bare TiN(100) surface, one impact of a neutral 25 eV Kr atom, impinging along the normal, 0.1 Å from the highest Ti atom, its line 0.10 Å from an Ti 0.2 Å down and 0.10 Å from an N 2.2 Å down, 0 K slab, depth counted downward from the host's highest atom, negative above it by r2SCAN molecular dynamics (remark: one trajectory, not a mean) -> distance between the projectile and the closest atom at time 77.2 fs 2.57 Å, distance between the projectile and the closest atom at time 110.7 fs 2.33 Å, distance between the projectile and the closest atom at time 131.1 fs 2.55 Å, distance between the projectile and the closest atom at time 148 fs 3.07 Å, distance between the projectile and the closest atom at time 185.3 fs 4.10 Å, distance between the projectile and the closest atom at time 202.2 fs 4.66 Å
bare monoclinic HfO2(-111), one impact of a neutral 50 eV Xe atom, incident along the normal, on a line that passes 0.80 Å from O 1.2 Å below the top and 1.59 Å from Hf 1.2 Å below the top, slab at 0 K, depths below the host's highest atom, negative above it by r2SCAN molecular dynamics (remark: one trajectory, not a mean) -> distance between the projectile and the closest atom at time 1.3 fs 4.05 Å, distance between the projectile and the closest atom at time 8.9 fs 3.54 Å, distance between the projectile and the closest atom at time 16.5 fs 3.07 Å, distance between the projectile and the closest atom at time 24.1 fs 2.69 Å, distance between the projectile and the closest atom at time 31.8 fs 2.16 Å, distance between the projectile and the closest atom at time 40.4 fs 1.94 Å